## clean Ru(0001), reaction AlMe3 → AlMe2* + Me* (AlMe3 = trimethylaluminium) at a full inhibitor layer of bis(dimethylamino)dimethylsilane (bound by SiMe2(NMe2)2 → SiC6H17N2* + ½ H2; 1.9 per nm²), supercell area 1.57 nm², p_gas = 10 Pa
transition-state theory on r²SCAN+rVV10 results
remark: not checked against measurements; from a constrained structure, not a true saddle; the inhibitors move aside, over an unknown barrier; the top may be a constrained point on the way into the layer; with estimated vibrations
log10 of the prefactor of the reaction from the adsorbed state in s⁻¹ (250 °C): 13.1
log10 of the rate constant of the reaction from the adsorbed state in s⁻¹ (250 °C): 4.4

## W(110), with half a layer of O in threefold hollows (2×1), reaction aniline → C6H6N* + H* (by C-H scission, with the H going to the surface's O), 1.13 nm² cell, gas at 10 Pa
transition-state theory on r²SCAN+rVV10 results
remark: this method missed its lab check on sticking probabilities; with estimated vibrations
log10 of the prefactor of the reaction from the adsorbed state in s⁻¹ (250 °C): 12.6
log10 of the rate constant of the reaction from the adsorbed state in s⁻¹ (250 °C): 2.3

## a-SiO₂ with an OH site density of 4.1 sites/nm², reaction [C4H7O2]* + HfCp(NMe2)3 → NMe2* + [C4H7O2]Hf(C5H5)(NMe2)2 (HfCp(NMe2)3 = (cyclopentadienyl)tris(dimethylamido)hafnium) at a full inhibitor layer of butanoic acid (bound by nPrCOOH + OH* → C4H7O2* + H2O; 3.4 per nm²), supercell area 1.45 nm², p_gas = 10 Pa
transition-state theory on r²SCAN+rVV10 results
remark: not checked against measurements; from a constrained structure, not a true saddle; one patch of a glass that a learned potential made; the slab has a lower form; with estimated vibrations
log10 of the prefactor of the reaction from the adsorbed state in s⁻¹ (250 °C): 10.2
log10 of the rate constant of the reaction from the adsorbed state in s⁻¹ (250 °C): -10.9